Calculated properties

## amorphous In-Ga-Zn-O (In:Ga:Zn = 5:1:3), In atom (bonded to 6 O; 2.64 Å from the defect) at interstitial H (charge +1; as a hydroxyl; nearest metals Zn at 2.4 Å, In at 2.6 Å, Ga at 2.6 Å, In at 2.8 Å and In at 3.1 Å)
r2SCAN meta-GGA results
remark: not checked against measurements; a learned potential made the glass; without the cell's charged background, about 0.2 eV higher per unit of positive charge; with the core hole its sign may differ
initial-state contribution to the In 1s binding energy shift from the average over In atoms in the defect-free film: -0.07 eV
In 1s binding energy shift in the initial-state approximation, relative to the same atom without the defect: 0.15 eV

## adsorbed HBr on ε-TaN(10-11) (N termination)
detailed balance with unit sticking on r2SCAN+rVV10//rev-vdW-DF2 results
remark: the same calculation in rev-vdW-DF2 missed its lab check on binding energies
common logarithm of the desorption rate coefficient k_des in s⁻¹ at 200 °C: 5.3
common logarithm of the desorption rate coefficient k_des in s⁻¹ at 300 °C: 6.9
common logarithm of the desorption rate coefficient k_des in s⁻¹ at 400 °C: 8.0